Calculated properties

the gas-phase reaction Sr(C5Me5)2 → Sr(C5Me5) + C5Me5 was studied in PBE0-D3(BJ), where its d_min(Sr-C) to the leaving ligand in the reactant equals 2.749 angstrom, its max. Sr-C bond length, leaving ligand in reactant equals 2.753 angstrom, its Wiberg-Mayer bond order to the leaving group (total) equals 0.31, its Σq_Bader over the atoms of the leaving ligand, reactant state equals -0.74 e and its unrelaxed electronic dissociation energy equals 345 kJ mol⁻¹.